{"formula": "rutile GeO2", "sg": "P42/mnm", "case": "Si on Ge's site, neutral", "xc": "DFT-r2SCAN", "distance between Si and its 4 nearest O neighbours [Å]": 1.80, "harmonic silicon–oxygen stretch constant for the 4 closest oxygen atoms [eV/Å²]": 5.2, "silicon–oxygen separation for the 5th to 6th closest neighbouring oxygen atoms [Å]": 1.85, "Si–O stretching force constant for the 5th to 6th nearest O atoms [eV/Å²]": 1.3}
{"formula": "sapphire (Al₂O₃)", "case": "Ga–H complex (Ga_Al–Hᵢ), charge +1, C1 symmetry, local vibrational mode: the 2nd highest of 3, a bend or wag of H across its bond to O", "xc": "RPBE at r2SCAN's lattice", "harmonic vibrational frequency [cm^-1]": 1252}